Computed values

With LAK on r2SCAN geometries, we obtain for a Zn atom (bonded to 3 O; to 4 O without the defect; 2.53 Å from the defect) at an O vacancy with one H 2.3 Å away (charge -1; as H on metal; the missing O was bonded to 2 Ga and 1 Zn; the metals nearest to the vacant site are Ga at 1.6 Å, Ga at 1.8 Å, Zn at 2.5 Å, Zn at 2.9 Å and Zn at 3.3 Å) in amorphous GaZnO_x (Ga/Zn = 1/5) (remark: such values missed their lab check; a learned potential made the glass; metals trap two of the electrons, and in HSE06 such forms are almost never as stable as charge +1) a nuclear quadrupole coupling constant C_Q of ⁶⁷Zn of 46.2 MHz.